First-principles data

compound	space group	case	method	remark	result
non-crystalline In-Ga oxide of metal composition In:Ga = 3:1	-	O atom (bonded to 4 In; 3.71 Å from the defect) at an O vacancy (charge +2; the missing O was bonded to 2 In and 1 Ga; nearest metals In at 2.1 Å, Ga at 2.4 Å, In at 2.8 Å, In at 3.1 Å and In at 3.5 Å)	r2SCAN meta-GGA	such values missed their lab check; a learned potential made the glass; includes a lasting rearrangement of the glass	¹⁷O quadrupolar coupling constant C_Q 2.41 MHz; electric field gradient asymmetry parameter 0.39
gas-phase dissociative electron attachment e⁻ + PtHMe3 → PtMe3 + H⁻	-	-	ωB97M-V//ωB97X-D3(BJ)	not checked against measurements	0 K thermochemical threshold energy 1.56 eV
Sc-doped wurtzite GaN with Sc on 25% of cation sites	-	(0001) epitaxial film, biaxial strain of +3%, alloy modelled by one Ga36Sc12N48 SQS, spatially uniform P reversal passing through hexagonal BN-like layers	DFT (PBEsol)	not checked against measurements	ferroelectric switching barrier 219.6 meV per formula unit; ΔE between final and initial polarization states, E_final − E_initial, with dopants kept on their original sites 2.3 meV per formula unit
polar o-phase (Pca21) HfO2 (101) film with 7 layers of metal ions and vacuum on both sides	-	polar along c, both faces bare	r2SCAN+rVV10	not checked against measurements	energy of the parent bulk crystal relative to the bulk monoclinic (P21/c) phase 44.8 meV per cation
otherwise clean Si(001)-2×1, with its top layer of Ge	-	reaction CH(CH3)2* → H* + C3H6(g) (β-hydride elimination; the group's β H atom goes to a surface Ge atom that is two bonds from its site) at the two atoms of one dimer (Ge-CH(CH3)2 and Ge-H), 2.36 nm² surface cell	r2SCAN+rVV10	not checked against measurements; a state with two lone dangling bonds may have a lower, spin-polarized form	ΔE_rxn (to separated products) 1.90 eV; reaction energy (to the adsorbed products, before desorption) 1.05 eV; desorption energy E_des of the gaseous product 0.85 eV
C-type Y2O3	-	oxygen monovacancy adjacent to a nitrogen-on-oxygen substitution, charge-state-specific ground-state geometry	DD-r2SCAN	not checked against measurements	V_rel (q = 0) 3.7 Å³
gaseous Ru(acnac)2	-	acnac: 4-methylamino-3-penten-2-onato	PBE0-D3(BJ)	-	permanent dipole moment 0.00 D; HOMO level -5.15 eV; calculated HOMO–LUMO gap 3.43 eV; zero-point vibrational energy (ZPVE) 811.5 kJ/mol; standard entropy S° at 298 K 599 J/(mol K); harmonic vibrational frequency of the most intense IR band 1577 1/cm
bare Cu(111) slab	-	reaction RuO4 → RuO4* (between the inhibitors) at a full inhibitor layer of 1,2,4-triazole (bound by triazole → C2H2N3* + ½ H2; 5.4 per nm²), in-plane cell area 1.48 nm², pressure of the gas 10 Pa	transition-state theory on optB88-vdW//r2SCAN+rVV10	not checked against measurements; a structure isn't fully relaxed; from a constrained structure, not a true saddle; the inhibitors move aside, over an unknown barrier; the top may be a constrained point on the way into the layer; with estimated vibrations	log10 of net reaction events per site per second at 150 °C, disregarding competing reactions 1.1; log10 of net reaction events per site per second at 250 °C, disregarding competing reactions 0.3; log10 of net reaction events per site per second at 350 °C, disregarding competing reactions -1.6
InGaZnO4 (amorphous)	-	Ga atom (bonded to 4 O; 3.66 Å from the defect) at an O vacancy holding one H (charge +1; as H on metal; the missing O was bonded to 1 In and 3 Zn; nearest metals Zn at 1.8 Å, Zn at 2.0 Å, In at 2.2 Å, Zn at 2.6 Å and Ga at 3.3 Å)	r2SCAN meta-GGA	not checked against measurements; a learned potential made the glass; without the cell's charged background, about 0.2 eV higher per unit of positive charge; with the core hole its sign may differ	initial-state Ga 1s binding energy relative to the average for gallium in the defect-free film -0.05 eV; Ga 1s binding energy shift in the initial-state approximation, relative to the same atom without the defect 0.06 eV
reaction of Si2H6* with Br* to form SiH3SiH2* and HBr* on Si-terminated C49-TiSi2(021) (cell with a < c < b)	-	-	harmonic transition-state theory on optB88-vdW//rev-vdW-DF2	the same calculation in rev-vdW-DF2 missed its lab check on barriers; probably too high; only an estimate, as no saddle converged	log10 of the forward rate constant in site⁻¹ s⁻¹ at 200 °C and unit coverages 5.6; log10 of the forward rate constant in site⁻¹ s⁻¹ at 300 °C and unit coverages 6.8; log10 of the forward rate constant in site⁻¹ s⁻¹ at 400 °C and unit coverages 7.7; log10 of the reverse rate coefficient in s⁻¹ per surface site at 300 °C, for unit coverages of the reacting species 13.1
polar orthorhombic (Pca21) HfO2 with Cd on 3.12% of the cation sites and compensating vacancies on 1.56% of the O sites	-	stress-free, one quasi-random Hf31CdO63 cell	DFT-LDA	not checked against measurements	average high-frequency dielectric constant ε_∞ 5.14
non-crystalline Ga-Zn oxide of metal composition Ga:Zn = 1:5	-	Zn atom (bonded to 3 O; 3.33 Å from the defect) at an O vacancy holding one H (charge +1; as H on metal; the missing O was bonded to 4 Zn; nearest metals Zn at 1.7 Å, Zn at 2.1 Å, Zn at 2.7 Å, Zn at 2.7 Å and Ga at 3.2 Å)	r2SCAN meta-GGA	such values missed their lab check; a learned potential made the glass	C_Q(⁶⁷Zn) 42.9 MHz; electric field gradient asymmetry parameter 0.80
CdPt	P4/mmm	at the r2SCAN equilibrium geometry	LAK	-	ballistic-limit conductance per cross-sectional area, current crossing the (001) plane 0.753 ×10¹⁵ S/m²; ballistic-limit conductance per cross-sectional area, current crossing the (100) plane 0.660 ×10¹⁵ S/m²; ballistic-limit conductance per cross-sectional area, current crossing the (110) plane 0.604 ×10¹⁵ S/m²; ballistic-limit conductance per cross-sectional area, current crossing the (101) plane 0.671 ×10¹⁵ S/m²; ballistic-limit conductance per cross-sectional area, current crossing the (111) plane 0.645 ×10¹⁵ S/m²
Mg2Cu	Fddd	r2SCAN structure, axes a < b < c	DFT (PBEsol)	-	ballistic-limit conductance per cross-sectional area, current crossing the (001) plane 0.511 ×10¹⁵ S/m²; ballistic-limit conductance per cross-sectional area, current crossing the (100) plane 0.624 ×10¹⁵ S/m²; ballistic-limit conductance per cross-sectional area, current crossing the (010) plane 0.575 ×10¹⁵ S/m²; ballistic-limit conductance per cross-sectional area, current crossing the (110) plane 0.601 ×10¹⁵ S/m²; ballistic-limit conductance per cross-sectional area, current crossing the (101) plane 0.618 ×10¹⁵ S/m²; ballistic-limit conductance per cross-sectional area, current crossing the (011) plane 0.557 ×10¹⁵ S/m²
ZrHfO4	Pc	gallium-on-hafnium substitution, polar orthorhombic phase, Hf and Zr in alternate (001) planes, charge +1, spin 1, about C1 symmetry, nucleus: O with 1 Hf at 2.02 Å, 1 Zr at 2.12 Å and 1 O at 2.26 Å, 2.86 Å from the atom with the most spin	HSE06 hybrid DFT	a lower, rearranged state exists	principal component of A(¹⁷O) with the smallest absolute value 24.6 MHz; ¹⁷O principal hyperfine coupling constant (middle by magnitude) 25.4 MHz; largest-magnitude principal value of the ¹⁷O hyperfine tensor -116 MHz; core-polarization contribution to the ¹⁷O isotropic hyperfine coupling constant 40.5 MHz
the aqueous cleavage of the Si-N bond of Si(NHSiH3)2(NH2)-NH2 (a cluster model of silicon nitride) by H3PO4	-	3 further explicit waters, etchant at 1 mol/L, associative path	ωB97M-V/C-PCM//B3LYP-D4	this method missed its lab check	relative Gibbs energy of the pre-reactive complex (25 °C, separated reactants as zero) 5.8 kJ/mol; free energy of TS1 (Si–O formation with H transfer) relative to the isolated reactants at 25 °C 25.4 kJ/mol; relative Gibbs energy of the intermediate adduct (25 °C, separated reactants taken as zero) -36.5 kJ/mol; Gibbs free energy of TS2 (Si–N bond cleavage) relative to the separated reactants at 25 °C -28.5 kJ/mol; relative Gibbs energy of the post-reaction complex (25 °C, separated reactants as zero) -104.9 kJ/mol
H_i• bound to lattice nitrogen at the (10-10) 180° domain boundary of wurtzite GaN	-	IDB* boundary (zigzag), defect carrying charge +1, sheet density of one defect per 99 Å², wall translated with a flat profile	HSE06 on r2SCAN+rVV10 geometries	not checked against measurements	domain-wall motion barrier without the defect, for the same wall area 3.425 eV
wurtzite GaN	P63mc	P on N's site, in its lowest form at each charge	HSE06 hybrid DFT	not checked against measurements	ΔE_f (q = +1, E_F = E_VBM) at a hydrostatic volume change ΔV/V_0 = -1.5% 273 meV; ΔE_f (q = +1, E_F = E_VBM) at a hydrostatic volume change ΔV/V_0 = +1.5% -266 meV; change in defect formation energy at -2% biaxial strain in the (001) plane for charge state +1, with the Fermi level at the VBM 517 meV; change in defect formation energy at +2% biaxial strain in the (001) plane for charge state +1, with the Fermi level at the VBM -376 meV; E_form(ε = -1%) − E_form(ε = 0), uniaxial σ ∥ [100], q = +1, E_F = E_V, lowest-energy orientation 75 meV; E_form(ε = +1%) − E_form(ε = 0), uniaxial σ ∥ [100], q = +1, E_F = E_V, lowest-energy orientation -88 meV
hydroxylated monoclinic ZrO2(-111), with 4.5 bridging OH per nm²	-	reaction O-Zr(C5H5)(NMe2)2* + H2O → O-Zr(C5H5)(NMe2)(OH)* + HNMe2 (co-reactant's ligand exchange; following O-H* + ZrCp(NMe2)3 → O-Zr(C5H5)(NMe2)2* + HNMe2; the grafted Zr is bonded to two O of the surface), 1.33 nm² cell	transition-state theory on rev-vdW-DF2//r2SCAN+rVV10	r2SCAN+rVV10 missed its lab check on barriers; a higher saddle may lie on the way; the barrier may be largely the molecule's release from another site	log10 of the surface reaction rate constant in s⁻¹, starting from the adsorbed state, at 400 °C 1.0
F + Zr system (two neutral atoms in free space)	-	classical trajectories on the repulsive branch of the lowest potential curve found, at the stated c.m. energy	scalar-relativistic LDA	not checked against measurements	diffusion cross-section Q⁽¹⁾ at E = 100 eV 2.66 Å²; diffusion cross-section Q⁽¹⁾ at E = 300 eV 1.65 Å²; diffusion cross-section Q⁽¹⁾ at E = 1000 eV 0.837 Å²; diffusion cross-section Q⁽¹⁾ at E = 3000 eV 0.378 Å²
amorphous Al2O3 with 7.2 OH per 100 Å² of surface	-	Mo(CO)6 adsorbed on a full inhibitor layer of butanoic acid (bound by nPrCOOH + OH* → C4H7O2* + H2O; 4.5 per nm²), in-plane cell area 1.11 nm², pressure of the gas 10 Pa	transition-state theory on rev-vdW-DF2//r2SCAN+rVV10	not checked against measurements; one patch of a glass that a learned potential made; the slab has a lower form; with estimated vibrations	log10(equilibrium coverage) of the molecularly adsorbed species at 250 °C, as a fraction of sites and with reactions neglected -9.3
Si	-	molybdenum at an interstitial site, neutral defects at 1e20 cm⁻³	r2SCAN + T-matrix and Boltzmann transport	this method missed its lab check	mean phonon-defect scattering rate τ⁻¹ at a frequency of 1 THz 0.35 ns⁻¹; mean phonon-defect scattering rate τ⁻¹ at a frequency of 1.5 THz 2.1 ns⁻¹; mean phonon-defect scattering rate τ⁻¹ at a frequency of 2 THz 7.8 ns⁻¹; mean phonon-defect scattering rate τ⁻¹ at a frequency of 3 THz 61 ns⁻¹; mean phonon-defect scattering rate τ⁻¹ at a frequency of 4 THz 160 ns⁻¹; mean phonon-defect scattering rate τ⁻¹ at a frequency of 6 THz 190 ns⁻¹
gas-phase dissociation Mg(NH2)(NEtMe) → Mg(NEtMe) + NH2	-	-	B2GP-PLYP-D3(BJ)//ωB97X-D3(BJ)	not checked against measurements	D_0 3.56 eV
amorphous In-Ga-Zn oxide (In:Ga:Zn = 1:3:6)	-	O atom (neighbours Zn at 1.90 Å (which has 5 O), Zn at 1.91 Å (4 O), Zn at 1.97 Å (4 O), Zn at 2.02 Å (4 O)), defect-free, quenched sample 4, rearranged to a lower form, 1 eV broadening, energy scale calibrated to ZnO's measured peak	r2SCAN with half a core hole	not checked against measurements; a learned potential made the glass	maximum cross-section σ_max of the 1st of 3 O K-edge absorption peaks 0.87 Mb; O K-edge XAS peak cross-section (peak 2 of 3) 1.34 Mb; oxygen K-edge X-ray absorption cross section at peak 3 of 3 0.57 Mb
amorphous indium gallium zinc oxide with an atomic ratio of In:Ga:Zn = 1:1:2	-	In atom (with a share of the trapped electrons; neighbours O at 2.10, 2.15, 2.19 and 2.31 Å; nearest metal In at 2.80 Å; 2.64 Å from the defect) at interstitial H (charge -1; as a hydroxyl; nearest metals Ga at 2.4 Å, In at 2.6 Å, Zn at 2.9 Å, Ga at 3.1 Å and Ga at 3.3 Å)	LAK on r2SCAN geometries	such values missed their lab check, which had only other elements; a learned potential made the glass; metals trap two of the electrons, and in HSE06 such forms are almost never as stable as charge +1; includes a lasting rearrangement of the glass	nuclear quadrupole interaction constant C_Q(¹¹⁵In) -198 MHz; electric field gradient asymmetry parameter 0.77
C at the asymmetric 70° grain boundary (10 -6 -4 1)/(8 -6 -2 -9) in hcp Ru	-	lowest arrangement found, 3.97 solute atoms per nm²	r2SCAN meta-GGA	the solute changed the boundary's structure	minimum C-Ru distance 1.99 angstrom; average Bader partial charge on solute carbon atoms -0.82 e; avg. Voronoi volume (C solutes) 10.1 Å³
gas-phase dissociation GePhCl3 → GePhCl2 + Cl	-	-	B2GP-PLYP-D3(BJ)//ωB97X-D3(BJ)	not checked against measurements	D_0 3.96 eV
monoclinic (P21/c) Hf0.5Zr0.5O2 with La on 6.25% of the cation sites and compensating vacancies on 1.56% of the O sites	-	clamped to the polar phase's (001) plane at -2% biaxial strain, in its own lowest orientation, one quasi-random Hf15Zr15La2O63 cell	r2SCAN meta-GGA	not checked against measurements	⟨ε^S⟩, static relative permittivity 18.8; static permittivity normal to the film at fixed strain, with its long axis along the film's normal and its twofold axis in the film's plane 16.5; average high-frequency dielectric constant ε_∞ 4.72; smallest principal value of ε_r^S (static) 16.1; intermediate principal clamped static permittivity ε^S 19.8; largest principal static relative permittivity ε^S 20.5
gas-phase reaction ZnMe2 + NH3 → ZnMe(NH2) + CH4	-	-	PBE0-D3(BJ)	not checked against measurements; the barrier from the reactants' complex may be much higher	apparent enthalpy barrier of the single step at 298 K, relative to infinitely separated reactants 102.1 kJ/mol; activation entropy ΔS‡ at 298 K and 1 bar, elementary step, referenced to the isolated reactants -123 J/(mol K)
wurtzite GaN(0001) film sandwiched between two Cu(111) electrodes under short-circuit boundary conditions	-	idealized single-domain stack with sharp interfaces, film of 8 cation planes, its in-plane lattice imposed on cubic close-packed Cu	PBEsol with a finer k-mesh on r2SCAN+rVV10 geometries	the same calculation in HSE06 missed its lab check; in GaN, electron barriers came out too high and hole barriers too low	electron barrier Φ_e at the interface with negative bound polarization charge 0.85 eV; electron Schottky barrier height with polarization pointing toward the interface 0.93 eV; hole barrier height for polarization directed away from the interface 1.06 eV; p-type SBH (polarization into the interface) 0.99 eV
C2F6 adsorbed on α-cristobalite SiO2(101) with 4.9 single silanols per nm²	-	coverage 0.61 per nm², intact	r2SCAN+rVV10	-	slab deformation energy 0.00 eV; deformation energy of the adsorbate 0.00 eV; interaction energy of the deformed adsorbate and surface -0.32 eV; non-local van der Waals contribution to the adsorption energy -0.23 eV
the gas-phase reaction HfCl3(NHMe) → HfHCl3 + HN=CH2	-	-	ωB97M(2)//PBE0-D3(BJ)	not checked against measurements; the saddle lies below the separated products	ΔH‡_298K for a single step 187.3 kJ/mol